First-principles data

compound	symmetry	case	theory	result
aluminum nitride	P63mc	ordered substitutional alloy with C occupying 1/8 of the N sites, wurtzite structure, neutral Al8N7C cell of symmetry Cm	DFT (r2SCAN)	mean lattice constant a (of the host's cell) 3.128 Å; mean lattice constant c (of the host's cell) 4.989 Å; mean cell angle α (of the host's cell) 91.19 degrees; mean cell angle β (of the host's cell) 88.81 degrees; mean cell angle γ (of the host's cell) 119.43 degrees; magnetic moment of C 0.37 μB
gallium nitride	P63mc	ordered substitutional alloy with In occupying 1/2 of the Ga sites, wurtzite-type, uncharged GaInN2 cell in space group P3m1 with full (0001) monolayers of In	RPBE	mean lattice constant a (of the host's cell) 3.426 Å; mean lattice constant c (of the host's cell) 5.601 Å
Si	Fd-3m	ordered alloy with Ge on 1 of 32 Si sites, neutral Si31Ge cell of symmetry I-43m	DFT (r2SCAN)	mean lattice constant a (of the host's cell) 5.446 Å; volume change per Ge atom (from the pure host) 2.2 Å³